According to HSE, Sc3InN4 [Pmmn] has a theoretical band gap of 1.63 eV.
According to HSE, a (101) film of ScAgAs2 (about 11 Å thick (on the ordered crystal's own axes), with Li for the outermost Ag) has a theoretical band gap of 0.00 eV.
At the HSE level, a (100)-oriented orthorhombic InGa4AsSb4 surface [Imm2] (thickness t = 8.7 Å) shows a theoretical band gap of 1.28 eV.
At the HSE level, the (110) surface of Ba2Hf3O8 [C2/m] (5.7 Å film) shows a theoretical band gap of 4.53 eV.
At the HSE06+D3 level, a 2D form of monoclinic In4Se3S [P2/m] (2 ML) shows a theoretical band gap of 1.97 eV.
At the HSE level, a (110)-oriented cubic Ba2PoMnO6 surface [Fm-3m] (thickness t = 5.8 Å) (remark: not the ground state) shows a theoretical band gap of 3.00 eV.
According to GGA-PBEsol, brookite TiO2 [Pbca] has a theoretical band gap of 2.34 eV. When TiO2 (Pbca) is measured, the band gap is 3.2 eV (brookite).
At the HSE level, a (10-10)-oriented hexagonal RuZn2Si surface [P6_3/mmc] (thickness t = 6.9 Å) shows a theoretical band gap of 0.00 eV.
According to rev-vdW-DF2, the (010) surface of ScZrGa4 [Imm2] (6.6 Å film) has a theoretical band gap of 0.00 eV.
At the HSE level, tetragonal Pb4GeTe5 [I4] shows a theoretical band gap of 1.27 eV.
According to HISS+SOC, triclinic NiNb2S4TeSe [P-1] has a theoretical band gap of 0.00 eV.
At the HSE level, a (11-20)-oriented rhombohedral SrAu6Ge surface [R-3m] (thickness t = 10.3 Å) shows a theoretical band gap of 0.00 eV.
According to HSE, a (100)-cut slab of HfTaSi (film thickness ~11 Å, plane indexed on the ordered lattice, Mo replacing the outermost Ta atoms) has a theoretical band gap of 0.00 eV.
At the GGA-PBEsol level, the (100) surface of Tl5Br4I [C2/m] (6.8 Å film) shows a theoretical band gap of 2.12 eV.
At the HSE level, orthorhombic Ti2TaAl3 [Cmmm] shows a theoretical band gap of 0.00 eV.
At the HSE level, a (110)-oriented monoclinic Ag8In2Sn surface [C2/m] (thickness t = 8.1 Å) shows a theoretical band gap of 0.00 eV.
At the GGA-PBEsol level, the (010) surface of Y3GeTe2 [C2/m] (19.0 Å film) shows a theoretical band gap of 0.00 eV.
According to r²SCAN, a (11-20)-oriented trigonal Nb2WMoC4 surface [P3m1] (thickness t = 5.9 Å) has a theoretical band gap of 0.00 eV.
At the HSE level, D022 TaAl3 shows a theoretical band gap of 0.00 eV. Experiment gives it a band gap of 0 eV (metallic, no gap).
At the HSEsol level, a (100)-oriented orthorhombic CsCNSe surface [Pnma] (thickness t = 12.1 Å) shows a theoretical band gap of 4.65 eV.
According to HSE, a (001)-cut slab of Pd2Te (thickness ~12 Å, Ni replacing the outermost Pd atoms) has a theoretical band gap of 0.00 eV.
According to r2SCAN+D3(BJ), the (100) surface of NaLaTiO4 [P4/nmm] (7.5 Å film) has a theoretical band gap of 3.43 eV.
According to r2SCAN+D3(BJ)-ATM, monoclinic Ca4Ir2Rh2AlGa [C2] has a theoretical band gap of 0.00 eV.
According to optB86b-vdW, orthorhombic Cs2PdS2 [Immm] has a theoretical band gap of 1.05 eV.